PBEsol run on HgPbMg2Se4 (P3m1), 1 + 1 superlattice finished: formation energy = -0.7 eV/atom
PET-MAD-S 1.6+D3(BJ) (machine-learned potential) run on Janus SnSSe (P3m1) finished: formation energy = -0.5 eV/atom
LDA run on Be4IBr6Cl (Pm, No. 6), superlattice period 2 + 2 (remark: doubtful: it includes the strain energy of another functional's geometry) finished: formation energy = -1.3 eV/atom
PET-OMat-S+D3(BJ) (machine-learned potential) run on Sn4TeSeS6 (C2, No. 5), superlattice period 1 + 1 (remark: doubtful: it relaxed to a cell whose proportions differ from the given one's by over 8%) finished: formation energy = -0.4 eV/atom
LDA run on Mo2SSe2Te (Pm, No. 6) (remark: doubtful: it includes the strain energy of another functional's geometry) finished: formation energy = -0.7 eV/atom
PBE run on HfSeTe, sheet (remark: doubtful: it includes the strain energy of another functional's geometry) finished: formation energy = -1.1 eV/atom
PBE run on Mg3Zn3SSe5 (Cm), 1 + 1 superlattice finished: formation energy = -1.0 eV/atom
SevenNet-0 (machine-learned potential) run on Nb3AsP2 (Imm2, No. 44) finished: formation energy = -0.8 eV/atom
PBEsol run on ordered In0.5Ga0.5Sb (P3m1, No. 156) finished: formation energy = -0.1 eV/atom
LDA run on Ge4SSe2Te (Pm) finished: formation energy = -0.2 eV/atom
MACE-MPA-0 (machine-learned potential) run on LaYBr3Cl3 (P-6, No. 174), superlattice period 1 + 1 finished: formation energy = -2.3 eV/atom
MACE-MPA-0 (machine-learned potential) run on HfTiMo2CN3 (P3m1, No. 156), superlattice period 1 + 1 finished: formation energy = -0.7 eV/atom
PBE run on Mn6ZnHgCN (P4/mmm, No. 123), superlattice period 2 + 2 finished: formation energy = -0.1 eV/atom
PBEsol run on MgZnCd2O4 (P4/mmm, No. 123), superlattice period 1 + 1 finished: formation energy = -1.5 eV/atom
PBEsol run on Sr2MgZnF8 (P4/mmm, No. 123), superlattice period 2 + 2 finished: formation energy = -3.3 eV/atom
LDA run on FeCoPdNi (Pmmm, No. 47) (remark: doubtful: it includes the strain energy of another functional's geometry) finished: formation energy = 0.0 eV/atom
PW91 run on ZnCdHg2S4 (Pm), 2 + 2 superlattice finished: formation energy = -0.5 eV/atom
PBE run on In2AlSb3 (P3m1, No. 156) finished: formation energy = -0.1 eV/atom
RPBE run on KNaTaNbO6 (R3), 1 + 1 superlattice (remark: doubtful: it includes the strain energy of another functional's geometry) finished: formation energy = -2.4 eV/atom
PBEsol run on ZrTiSi2 (Pmn21) finished: formation energy = -0.9 eV/atom
PET-OMat-S (machine-learned potential) run on Fe2PtNi (P4/mmm, No. 123) finished: formation energy = -0.2 eV/atom
PBE+SOC run on NbWMo6 (Pmmm), 1 + 1 superlattice (remark: doubtful: it includes the strain energy of another functional's geometry) finished: formation energy = 0.0 eV/atom
PBEsol run on Sc2AlGaN4 (P2/m), 2 + 2 superlattice finished: formation energy = -1.4 eV/atom
PBE run on rock-salt titanium(III) nitride (Fm-3m, No. 225) (remark: doubtful: it includes the strain energy of another functional's geometry) finished: formation energy = -1.7 eV/atom; vs observed: formation enthalpy = -336 kJ/mol (NaCl type, 298 K)
RPBE run on Ta3Ti (Cmmm, No. 65) (remark: doubtful: it includes the strain energy of another functional's geometry) finished: formation energy = 0.0 eV/atom
MS2 run on ZrTaGe2Si2 (P2, No. 3), superlattice period 2 + 2 (remark: doubtful: it includes the strain energy of another functional's geometry) finished: formation energy = -0.4 eV/atom
AM05 run on Hf2N2IBr, sheet (remark: doubtful: it includes the strain energy of another functional's geometry) finished: formation energy = -1.8 eV/atom
PBE run on In4AsPSb2 (P2221, No. 17), superlattice period 2 + 2 finished: formation energy = -0.2 eV/atom
PBE+D2 run on Pd2Ni2SeSTe2 (P3m1, No. 156), superlattice period 2 + 2 (remark: doubtful: it includes the strain energy of another functional's geometry) finished: formation energy = -0.2 eV/atom
PET-OMat-S (machine-learned potential) run on ZrSnSe4 (Cmmm) finished: formation energy = -0.7 eV/atom
r2SCAN run on tungsten(IV) oxide, 2D slab (remark: doubtful: it includes the strain energy of another functional's geometry) finished: formation energy = -2.0 eV/atom
PBE+D3(BJ) run on Hf2S2TeSe (P3m1, No. 156), superlattice period 1 + 1 finished: formation energy = -1.4 eV/atom